Computed values

## Cu2CdSiTe2S2 [C2, no. 5]
r2SCAN results
lattice thermal conductivity in its best direction at 300 K by the Boltzmann equation in r2SCAN: 3.89 W/(m K)

## hafnium carbide Hf4C3 [C2/m, no. 12]
r²SCAN+rVV10 results
ratio of the second-greatest to the greatest of the three principal plasma energies: 0.79
share of sunlight that a flat surface absorbs: 53 %
transmittance of daylight through a film 10 nm thick: 33 %
plasmonic quality −ε1/ε2 at 633 nm: 0.00
reflectance at 633 nm: 45 %
contrast of the reflectance between polarisations at 633 nm: 2 points

## InSiS3 [P-31m, no. 162]
r²SCAN+rVV10 results
volume: 21.8 Å³ per atom

## Ti6MoCo5 intermetallic [Immm, no. 71]
r2SCAN results
shear modulus: 87 GPa
Young's modulus: 221 GPa

## MnCo5Al4 intermetallic [R-3m, no. 166]
r2SCAN results
remark: the magnetic order is undecided
largest atomic moment: 3.23 μB
magnetisation: 0.00 T
size of the spin polarisation at Fermi level: 0.00 %
lead of parallel spins over the best other order: -3 meV per magnetic atom

## thulium cobalt germanide TmCo2Ge2 [I4/mmm, no. 139]
PBEsol results
density: 9.61 g/cm³
states at Fermi level: 0.56 per eV per atom

## Sr2FeUO6 [P21/c]
r²SCAN+U results
computed least direct gap: 2.92 eV

## sodium orthoniobate [Pmn2_1, no. 31]
r²SCAN+U results
share of the heat-carrying phonons' scattering that is by four-phonon collisions at 300 K by the Boltzmann equation in r2SCAN+U: 11.3 %

## Cd2TeS [R3m]
r²SCAN+rVV10 results
density: 5.40 g/cm³
energy above competing phases: 52 meV/atom
cohesive energy: 2.66 eV/atom

## CrSi2-type HfSn2
anisotropic Eliashberg theory in r²SCAN results
superconducting temperature by anisotropic Eliashberg theory in r2SCAN: 0.0 K

## BaAg2GeS4 [I-42m, no. 121]
r²SCAN+rVV10 with the gap of HSE06, with independent particles results
highest principal long-wave refractive index: 2.49
energy of the single oscillator that stands for its dispersion: 5.9 eV

## Sc2In2Se [R-3m]
r2SCAN results
ratio of the second-greatest to the greatest of the three principal plasma energies: 1
share of sunlight that a flat surface absorbs: 42 %
transmittance of daylight through a film 10 nm thick: 37 %
plasmonic quality −ε1/ε2 at 633 nm: 0.24
reflectance at 633 nm: 55 %
contrast of the reflectance between polarisations at 633 nm: 10 points